DFT results

With DFT (r2SCAN), we obtain for an O atom (bonded to 2 In and 1 Zn; 3.36 Å from the defect) at an O vacancy (charge 0; the missing O was bonded to 1 In, 1 Ga and 2 Zn; nearest metals Zn at 1.8 Å, Ga at 1.9 Å, In at 2.0 Å, Zn at 2.5 Å and Zn at 3.7 Å) in melt-quenched amorphous InGaZnO4 (quench rate 270 K/ps) (remark: not checked against measurements; a learned potential made the glass; with the core hole its sign may differ) an initial-state O 1s binding energy relative to the average for oxygen in the defect-free film of 0.24 eV and a defect-induced initial-state shift in the O 1s binding energy of the same atom of 0.16 eV.